Simulation summary

Al$_{5}$N$_{2}$P$_{3}$ (Imm2, no. 44) was studied in PET-OMat-S (machine-learned potential) (remark: without LO-TO splitting), where its highest zone-center phonon frequency equals 677 cm⁻¹.

ordered Cs$_{0.5}$Na$_{0.5}$I (P4/nmm, no. 129) was studied in PET-MAD-S 1.6 (machine-learned potential) (remark: without LO-TO splitting), where its highest zone-center phonon frequency equals 186 cm⁻¹.

Within DFT-PBEsol, ordered Ga$_{0.75}$Al$_{0.25}$As$_{0.5}$Sb$_{0.5}$ (R3m, no. 160) (-1% uniaxial strain along [1-100]) (remark: without LO-TO splitting) is found to have a highest zone-center phonon frequency of 356 cm⁻¹.

Lu$_{2}$IrNi$_{3}$ (R$\bar{3}$m, no. 166) was studied in DFT-HSE06 (remark: without LO-TO splitting), where its highest zone-center phonon frequency equals 283 cm⁻¹.

Al$_{4}$NP$_{3}$ (R3m, no. 160) was studied in DFT-HSE06 (remark: without LO-TO splitting), where its highest zone-center phonon frequency equals 710 cm⁻¹.

Ca$_{2}$LaTaO$_{6}$ (R$\bar{3}$, no. 148) was studied in MACE-MPA-0 (machine-learned potential) (remark: without LO-TO splitting), where its highest zone-center phonon frequency equals 727 cm⁻¹.

ordered WS$_{0.75}$Se$_{1.25}$ (P3m1, no. 156) was studied in GFN1-xTB (tight binding) (remark: doubtful: it relaxed to a cell whose proportions differ from the given one's by over 8%; without LO-TO splitting), where its highest zone-center phonon frequency equals 417 cm⁻¹.

Within DFT-r2SCAN, Au$_{4}$GeBi$_{2}$S (I4/mmm, no. 139) (remark: without LO-TO splitting) is found to have a highest zone-center phonon frequency of 172 cm⁻¹.

Within DFT (LDA), InBi (P4/nmm) (remark: without LO-TO splitting) is found to have a highest zone-center phonon frequency of 121 cm⁻¹.

ScAsO3 (R3m) was studied in DFT-PBEsol (remark: without LO-TO splitting), where its highest zone-center phonon frequency equals 728 cm⁻¹.

ZrTi2AgN (P4/mmm) (under uniaxial strain of +2% in the [110] direction) was studied in PET-OMAD-S (machine-learned potential) (remark: without LO-TO splitting), where its highest zone-center phonon frequency equals 622 cm⁻¹.

Within PET-MAD-S 1.6 (machine-learned potential), Ca1 Hf1 Na2 Te4 (P2/m) (remark: without LO-TO splitting) is found to have a highest zone-center phonon frequency of 212 cm⁻¹.